DFT results

r2SCAN+rVV10 predicts that Ga2SiF6 [Fm-3m] has a ρ_calc of 3.67 g/cm^3, an energy above the convex hull of competing phases of 132 meV/atom and an energy of cohesion of 4.43 eV/atom.

rev-vdW-DF2 predicts that PbAl2I2Br6 [C2/m] has a ρ_calc of 4.13 g/cm^3 and an energy above the convex hull of competing phases of 34 meV/atom.